Simulation summary

diffusion of hydrogen along the Σ3 (111)[1-10] symmetrical tilt grain boundary in body-centered cubic tungsten; DFT (r2SCAN) (remark: this method missed its lab check); energy of the substitutional H above the most stable state of H there 1.62 eV; energy of the interstitial H above the most stable state of H there 0.00 eV
H diffusion along the coincidence interface of Mo(110) with TiN(001), matched at 12:10 surface cells, rotated by 26.2°, TiN strained by -1.9% and -4.1%; DFT (r2SCAN) (remark: this method missed its lab check; an idealized interface); energy of the substitutional H above the most stable state of H there 1.43 eV; energy of the interstitial H above the most stable state of H there 0.00 eV
intragranular diffusion of H in bulk Cu; r²SCAN+rVV10 (remark: the same calculation in r2SCAN missed its lab check); energy of the substitutional H above the most stable state of H there 1.05 eV; energy of the interstitial H above the most stable state of H there 0.00 eV
H diffusion along the Σ7 (321)[-111] symmetric tilt grain boundary in fcc Ir; DFT (r2SCAN) (remark: this method missed its lab check); energy of the substitutional H above the most stable state of H there 0.86 eV; energy of the interstitial H above the most stable state of H there 0.00 eV
H diffusion along the Σ3 (110) twist grain boundary in bcc Mo; RPBE (remark: the same calculation in r2SCAN missed its lab check); energy of the substitutional H above the most stable state of H there 2.03 eV; energy of the interstitial H above the most stable state of H there 0.00 eV